Calculations on Y4SiSe2S in P2/m with r2SCAN yield an unscreened plasma frequency of 4.01 eV, a Fermi-surface rms average of vF of 6.69 ×10⁵ m/s, an interconnect figure of merit ρλ of 21.4 ×10⁻¹⁶ Ω m², a smallest principal plasma frequency of 3.57 eV, a maximum plasma energy ħω_p of 4.44 eV and a ρλ along the most favorable axis of 18.2 ×10⁻¹⁶ Ω m².
Calculations on C30H24Cl2CuN4O2 in P-1 with r2SCAN+rVV10 yield a Js of 0.018 T.
Calculations on Tl3B3S10 in P-1 with r2SCAN yield an occupation n_6s per Tl atom of 1.9, a Tl 6s-band center vs. VBM (occupied states) of -4.33 eV, an occupation n_6p per Tl atom of 0.9, an occupation n_2p per B atom of 2.3, an occupation n_3p per S atom of 4.3 and a S 3p-band center vs. VBM (occupied states) of -3.30 eV.
With r2SCAN+rVV10 shifted to the HSE06 gap, we obtain for C13H9BrN4 in Cc an index of refraction at 589 nm along a principal axis tilted 19° from a of 1.53, a refractive index along the b axis at 589 nm of 1.95 and a RI at 589 nm (22° from the c axis) of 2.29.
With r2SCAN, we obtain for Co6Ge2Si in Amm2 a volume of 11.4 Å³/atom.
Calculations on CsMgScBr6 in P312 with r2SCAN+rVV10 yield a volume of 36.6 Å³/atom.
Calculations on C13H17BCl2N2 in Cc with r2SCAN+rVV10 yield a pressure coefficient of the band gap dE_g/dP of -97.9 meV/GPa, a calculated volume deformation potential of the band gap aV of 1.02 eV, a calculated slope of the minimum direct gap vs. ln(V/V0) of 0.98 eV and a K of 10.4 GPa.
Calculations on RbTmMo2O8 in C2/c with r2SCAN shifted to the HSE06 gap (remark: 4f levels left out) yield an energy at which direct absorption first reaches 1 per micrometre of 4.72 eV, a calculated energy difference ΔE (absorption onset minus band gap) of 0.16 eV, an energy at which direct absorption first reaches 10 per micrometre of 4.87 eV, a direct absorption coefficient at 589 nm of 0.00 per μm and a η_max of an ideal 0.5 μm thick solar cell (direct transitions only) of 0.0 %.
With r2SCAN, we obtain for KSH in P21/m an occupation n_3p per K atom of 6.0, a K 3p-band center vs. VBM (occupied states) of -12.62 eV, an occupation n_1s per H atom of 0.8, a H 1s-band center vs. VBM (occupied states) of -6.81 eV, an occupation n_3p per S atom of 5.0 and a S 3p-band center vs. VBM (occupied states) of -1.23 eV.
Calculations on Na2PbRu3O8 in R3m with r2SCAN shifted to the HSE06 gap yield an ordinary refractive index at 589 nm of 2.95 and a RI at 589 nm (along c) of 2.38.
With r2SCAN, we obtain for Sc4NiGe3 in Pmm2 a volume of 18.6 Å³/atom.
Calculations on Mg4Cu2Zn in R-3m with r2SCAN yield a volume of 17.5 Å³/atom.
Calculations on SrPd4Sn6 in I-42m with r2SCAN yield an average Sr Bader charge of 1.39 e, an average Pd Bader charge of -0.67 e and an average Sn Bader charge of 0.22 e.
With r2SCAN+U, we obtain for Bi2CoPtO8 in Cmmm an E_form of -0.98 eV/atom.
With r2SCAN, we obtain for CrNi12Sb3 in P4/mmm an unscreened plasma frequency of 2.45 eV, a Fermi-surface rms average of vF of 2.06 ×10⁵ m/s, an interconnect figure of merit ρλ of 18.9 ×10⁻¹⁶ Ω m², a smallest principal plasma frequency of 2.05 eV, a maximum plasma energy ħω_p of 2.62 eV and a ρλ along the most favorable axis of 15.9 ×10⁻¹⁶ Ω m².
Calculations on La4Al3Si in Pmm2 with r2SCAN yield a 5d-projected local density of states at the Fermi level per eV per lanthanum atom of 0.86, a 4f-projected local density of states at the Fermi level per eV per lanthanum atom of 0.059, a 3p-projected local density of states at the Fermi level per eV per aluminum atom of 0.44 and a 3p-projected local density of states at the Fermi level per eV per silicon atom of 0.14.
With r2SCAN, we obtain for ZnInGaO4 (indium gallium zinc oxide) in Cmcm an effective electron mass in the b direction of 0.22 m₀, an effective mass of electrons along the crystallographic a axis of 0.23 m₀ and an electron effective mass along c of 0.23 m₀. In the lab, ZnInGaO4 (amorphous) shows an electron mass of 0.34 m_e.
With r2SCAN, we obtain for Ra2CuSi2O7 in P-421m a volume of 16.0 Å³/atom.
With r2SCAN, we obtain for W2MoAl4Ge2 in C2 an E_form of -0.14 eV/atom.
Calculations on Cs4Sn2Te7 in C2/c with r2SCAN+rVV10 yield an effective electron mass in the b direction of 0.47 m₀, an effective mass of electrons along the crystallographic a axis of 1.6 m₀ and an effective mass of electrons along the ab-plane normal of 4.3 m₀.
With r2SCAN, we obtain for AgSbS2 (silver antimony sulfide) in Pnma an E_form of -0.25 eV/atom. Experimentally, AgSbS2 (phase not stated) has a formation enthalpy of -103 kJ/mol (298 K, EMF).
With r2SCAN+rVV10, we obtain for CsTlB2I8 in R-3 a mean atoms-in-molecules (AIM) basin volume for Cs of 38.9 Å3, a mean atoms-in-molecules (AIM) basin volume for Tl of 34.3 Å3, a mean atoms-in-molecules (AIM) basin volume for B of 8.5 Å3 and a mean atoms-in-molecules (AIM) basin volume for I of 47.3 Å3.
Calculations on Y3Al4Ge2 in P-62m with r2SCAN yield an elastic stiffness constant C11 of 136 GPa, an elastic stiffness constant C12 of 58.1 GPa, an elastic stiffness constant C13 of 55.2 GPa, an elastic stiffness constant C33 of 145 GPa and an elastic stiffness constant C44 of 66.9 GPa.
With r2SCAN, we obtain for V5P2N in Pbam a mean atoms-in-molecules (AIM) basin volume for V of 9.7 Å3, a mean atoms-in-molecules (AIM) basin volume for P of 16.6 Å3 and a mean atoms-in-molecules (AIM) basin volume for N of 9.9 Å3.
Calculations on PbCoPaO5 in C2/c with r2SCAN+U yield a magnitude of the Co spin magnetic moment with spin-orbit coupling of 2.85 μB.
With r2SCAN, we obtain for ScAlWO6 in P-31c an E_form of -3.00 eV/atom.
With r2SCAN, we obtain for Ba6NiAu3 in P21/c a volume of 39.8 Å³/atom.
Calculations on Sc2MgMo in Pmmm with r2SCAN yield an average Sc Bader charge of 1.21 e, an average Mg Bader charge of -0.02 e and an average Mo Bader charge of -2.41 e.
With r2SCAN, we obtain for SrPtAs2 in Cmcm an unscreened free-electron (Drude) plasma energy of 4.47 eV, a lowest principal unscreened plasma frequency of 2.69 eV, a first (lowest) plasmon energy of 13.34 eV, a plasmonic quality factor −ε1/ε2 at 633 nm of 0.20, a solar absorptivity of the opaque material of 45 % and a luminous transmittance T_lum for a 10 nm thin film of 44 %.
With r2SCAN, we obtain for Ta3Ga in I-4 a main component Vzz of the EFG tensor at Ga of 5.13 ×10²¹ V/m², an electric field gradient asymmetry η at the gallium nucleus of 0.24, an absolute value of eQV_zz/h at the gallium nucleus of 21.2 MHz and a max. NQR freq. (Ga) of 10.7 MHz.
With r2SCAN+rVV10, we obtain for Bi2ZnF12 in P-1 an in-plane conduction-band effective mass of 0.83 m₀, a density of states effective mass for electrons of 0.81 m₀, a conduction band effective density of states Nc at 300 K of 1.8e+19 per cm³, a ΔE to next CB of 0.77 eV, a valence-band hole effective mass of 17 m₀ and an in-plane hole mass of 12 m₀.
Calculations on CaAlF5 (calcium pentafluoroaluminate) in Immm with r2SCAN yield a modulus of rigidity (G) of 39.5 GPa, a modulus of elasticity of 103 GPa, a Poisson's ratio ν of 0.31, a density of 2.88 g/cc, a K of 88.5 GPa and an A^U of 4.6.